{"formula": "stoiberite (V2Cu5O10)", "case": "(10-2) surface, terminated by 0.5 O (out of 2 O), with Cu (out of Cu2O), a half-occupied layer of O, Cu, O, a half-occupied layer of O, CuO (out of Cu2O), 1.5 O (out of 2 O) and VO beneath, from the bulk band edges", "xc": "r2SCAN", "ionization energy [eV]": 5.98}
{"formula": "Cr2(CN2)3", "sg": "R-3c", "case": "(01-12) surface, ending in N over C, from the bulk band edges", "xc": "r2SCAN", "ionization energy [eV]": 6.22}
{"formula": "Ba2Cd(BO3)2", "sg": "C2/m", "case": "(20-1) surface, ending in O over B", "xc": "r2SCAN", "filled surface states above valence top [eV]": 0.65, "tensile surface stress averaged over directions [N/m]": 1.6}
{"formula": "Sn3Ba4O10", "sg": "#139", "case": "V_{Sn} center, 2a (0, 0, 0)", "xc": "r2SCAN with HSE06 band edges", "unpaired electrons (charge +2)": 0.00, "unpaired electrons (charge +1)": 1, "unpaired electrons (charge 0)": 2, "unpaired electrons (charge -3)": 1, "unpaired electrons (charge -4)": 0.00}
{"formula": "cubic V2HfO7", "sg": "#205", "case": "Si_{V} center", "xc": "HSE06", "remark": "further charges may be stable", "transition level above valence band (+1/0) [eV]": 0.36, "transition level below conduction band (+1/0) [eV]": 3.78, "transition level above valence band (0/-1) [eV]": 0.99, "transition level below conduction band (0/-1) [eV]": 3.15}
{"formula": "NiAs-type CrTe(10-12) slab", "case": "Te-terminated, with 2 Cr beneath", "xc": "r2SCAN", "work function [eV]": 4.27}
{"formula": "WSi2O6", "sg": "C2/c", "case": "(11-1) surface, ending in O over Si", "xc": "r2SCAN+U", "moment within spheres of topmost atoms (W) [μB]": 0.84}
{"formula": "rocksalt SrTe", "sg": "#225", "case": "Li_{Sr} center", "xc": "r2SCAN+rVV10 with HSE06 band edges", "remark": "further charges may be stable", "zero phonon line (electron capture at charge 0) [eV]": 2.14, "relaxation energy (electron capture at charge 0) [eV]": 0.28, "mean phonon energy (electron capture at charge 0) [meV]": 18, "lower bound on the Huang Rhys factor (electron capture at charge 0)": 15.2, "classical barrier to nonradiative capture (electron capture at charge 0) [eV]": 3.13, "emission peak if radiative (electron capture at charge 0) [eV]": 1.86}
{"formula": "Sr3Al3Ge2SbO14", "sg": "P321", "case": "La on Sr's site, in the growth that favours it most", "xc": "r2SCAN with HSE06 band edges", "formation energy with Fermi level in mid gap [eV]": -0.55}
{"formula": "inverse spinel MgGa2O4", "sg": "Imma", "case": "Ga vacancy, site 4a at 0 0 0", "xc": "r2SCAN with HSE06 band edges", "transition level above valence band (-2/-3) [eV]": 3.02, "transition level below conduction band (-2/-3) [eV]": 1.53}
{"formula": "RuSi1−xZrx (x = 0.267)", "sg": "#221", "case": "random alloy", "xc": "r2SCAN", "mixing energy [meV/atom]": 0.8, "interaction parameter [eV per shared site]": 0.008, "density [g/cm³]": 8.88, "volume above Vegard's law [%]": 0.6}
{"formula": "Nb2B3", "sg": "Cmcm", "case": "neutral Nb vacancy, site 4c at 0 0.07 0.25, Nb-rich", "xc": "r2SCAN", "defect formation energy [eV]": 2.58}